{"formula": "NbOBrI2", "sg": "C2/m", "case": "-0.5% biaxial strain in the (010) plane", "xc": "r2SCAN+D3(BJ)", "average electron effective mass [m₀]": 2.20}
{"formula": "C10H16N2S2", "sg": "P-1", "case": "at 1 GPa", "xc": "vdW-DF2", "remark": "doubtful", "average electron effective mass [m₀]": 1.42}
{"formula": "Al4BSb5", "sg": "I-4m2", "xc": "mTASK", "average electron effective mass [m₀]": 0.21}
{"formula": "Sr2MgSe3", "sg": "P-3m1", "xc": "r2SCAN meta-GGA", "average electron effective mass [m₀]": 0.41}